First-principles data

Within revPBE, skutterudite CoP3 (remark: doubtful) is found to have a density of states N(E) averaged over approximately EF ± 0.4 eV of 0.045 states/eV per atom.

Within DFT (PBEsol), a hafnium dopant on a zirconium site in o-ZrRuP (25% Hf) is found to have a density of states N(E) averaged over approximately EF ± 0.4 eV of 0.540 states/eV per atom.

O4 Ta1 V1 (No. 51) was studied in DFT (PBEsol), where its density of states N(E) averaged over approximately EF ± 0.4 eV equals 0.301 states/eV per atom, its spin polarisation of the electronic states near the Fermi level equals 76.47 % and its largest single-site spin moment (m_max) equals 1.639 μB.

B4 C2 La1 (No. 38) was studied in DFT-LDA (remark: doubtful: the average over energy may be far from the value at the Fermi level itself, and can even change the other way), where its density of states N(E) averaged over approximately EF ± 0.4 eV equals 0.204 states/eV per atom.

Within DFT (r2SCAN), Al1 C1 N3 Nb3 (No. 25) is found to have a density of states N(E) averaged over approximately EF ± 0.4 eV of 0.319 states/eV per atom.

Al was studied in LAK, where its density of states N(E) averaged over approximately EF ± 0.4 eV equals 0.373 states/eV per atom.

A copper dopant on a cadmium site in Cd1 P4 Sb2 Zn2 (No. 111) (1 in 4) was studied in DFT-LDA, where its density of states N(E) averaged over approximately EF ± 0.4 eV equals 0.253 states/eV per atom.

Within DFT (PBE), P substituting for B in alpha-WB (I41/amd) (6.25% P) is found to have a density of states N(E) averaged over approximately EF ± 0.4 eV of 0.348 states/eV per atom.

Neutral antisite scandium on the magnesium sublattice in B4 Mg1 Sc1 (No. 47) (24-atom cell) was studied in DFT-LDA, where its density of states N(E) averaged over approximately EF ± 0.4 eV equals 0.233 states/eV per atom.

Within MS2, Ga (Cmce) is found to have a density of states N(E) averaged over approximately EF ± 0.4 eV of 0.249 states/eV per atom.

Within MS2, a hydrogen dopant on an oxygen site in Ca1 O4 Pd3 (No. 223) (1 in 16) is found to have a density of states N(E) averaged over approximately EF ± 0.4 eV of 0.222 states/eV per atom.

Within DFT-LDA, a substitutional tungsten atom in Mo (12.5% W) is found to have a density of states N(E) averaged over approximately EF ± 0.4 eV of 0.589 states/eV per atom.

Within PBE+D3(BJ), B substituting for Si (site 4 of 4) in SnSi4C3Ge2 (Cm) (1 in 12) is found to have a density of states N(E) averaged over approximately EF ± 0.4 eV of 0.114 states/eV per atom.

HfTiGeSi3 (C2) was studied in DFT-LDA, where its density of states N(E) averaged over approximately EF ± 0.4 eV equals 0.341 states/eV per atom.

A hafnium dopant on a zirconium site in Co2 Zr1 (No. 227) (25% Hf) was studied in MS2, where its density of states N(E) averaged over approximately EF ± 0.4 eV equals 1.197 states/eV per atom.

Within DFT (PBEsol), a titanium dopant on a tungsten site (next to 10 Si) in Ge1 Mo1 Si7 W3 (No. 38) (1 in 6) is found to have a density of states N(E) averaged over approximately EF ± 0.4 eV of 0.227 states/eV per atom.

A neutral hydrogen interstitial in ordered Hf0.4Zr0.6N (No. 12) (30-atom cell) was studied in DFT (r2SCAN), where its density of states N(E) averaged over approximately EF ± 0.4 eV equals 0.296 states/eV per atom.

Sb substituting for C in Si4GeC3 (P-43m) (1 in 12) was studied in DFT (PBE), where its density of states N(E) averaged over approximately EF ± 0.4 eV equals 0.070 states/eV per atom.

Ga substituting for Si in tetragonal WSi2 (I4/mmm) (under -0.5% of biaxial strain in the (001) plane, 25% Ga) was studied in RPBE, where its density of states N(E) averaged over approximately EF ± 0.4 eV equals 0.283 states/eV per atom.

A lead dopant on a magnesium site in Al4 Mg1 (No. 2) (1 in 7) was studied in PBE+D3(BJ), where its density of states N(E) averaged over approximately EF ± 0.4 eV equals 0.392 states/eV per atom.

An indium dopant on a tin site in C1 Ge6 Sn1 (No. 156) (1 in 4) was studied in r²SCAN+D3(BJ) (remark: doubtful), where its density of states N(E) averaged over approximately EF ± 0.4 eV equals 0.084 states/eV per atom.

Within r²SCAN+rVV10, a neutral missing vanadium atom in Heusler VCo2Al (32-atom cell) is found to have a density of states N(E) averaged over approximately EF ± 0.4 eV of 0.479 states/eV per atom, a cell spin magnetic moment of 11 μB and a largest single-site spin moment (m_max) of 1.045 μB.

Within DFT (PBE), a neutral missing bismuth atom (10-fold site) in Bi2 La1 Lu1 Pt2 (No. 160) (24-atom cell) is found to have a density of states N(E) averaged over approximately EF ± 0.4 eV of 0.240 states/eV per atom.

Neutral antisite titanium on the lithium sublattice in Li1 S6 Ti3 (No. 164) (40-atom cell) was studied in GFN1-xTB (tight binding) (remark: doubtful: it relaxed to a cell whose proportions differ from the given one's by over 8%), where its density of states N(E) averaged over approximately EF ± 0.4 eV equals 1.070 states/eV per atom.

An arsenic dopant on a sulfur site (next to 3 Mo) in Mo1 S2 Se2 Ta1 (No. 156) (under -1.5% of biaxial strain in the (0001) plane, 1 in 8) was studied in PBE+D3(BJ) (remark: doubtful), where its density of states N(E) averaged over approximately EF ± 0.4 eV equals 0.494 states/eV per atom.

A silicon dopant on a gallium site in Ga1 Th2 (No. 140) (1 in 8) was studied in r²SCAN+D4, where its density of states N(E) averaged over approximately EF ± 0.4 eV equals 0.953 states/eV per atom.

Within DFT-LDA, a tellurium dopant on a selenium site in Mg4 P2 Se1 (No. 123) (1 in 4) is found to have a density of states N(E) averaged over approximately EF ± 0.4 eV of 0.412 states/eV per atom.

Within DFT (r2SCAN), fcc Th is found to have a density of states N(E) averaged over approximately EF ± 0.4 eV of 1.306 states/eV per atom, a single-crystal elastic constant C11 of 88.24 GPa and a single-crystal elastic constant C12 of 38.80 GPa. When Th (Fm-3m) is measured, the C11 is 75.3 GPa (α, fcc, single crystal, 300 K, adiabatic) and the C12 is 48.9 GPa (α, fcc, single crystal, 300 K, adiabatic).

A neutral boron interstitial in H2 Mo1 Ti2 W1 (No. 8) (24-atom cell) was studied in DFT (PBEsol), where its density of states N(E) averaged over approximately EF ± 0.4 eV equals 0.534 states/eV per atom.

Within DFT (PBEsol), ordered Zr0.25Ti0.75Li (No. 107) is found to have a density of states N(E) averaged over approximately EF ± 0.4 eV of 0.797 states/eV per atom and a formation energy referenced to the P4/nmm phases of ZrLi and TiLi of 16.26 meV/atom.

Within optB88-vdW, a neutral Ge-on-Si antisite (site 2 of 2) in SnSi2Ge3 (P3m1) (24-atom cell) is found to have a density of states N(E) averaged over approximately EF ± 0.4 eV of 0.070 states/eV per atom.

In2PSb (R3m) was studied in DFT-LDA, where its density of states N(E) averaged over approximately EF ± 0.4 eV equals 0.091 states/eV per atom.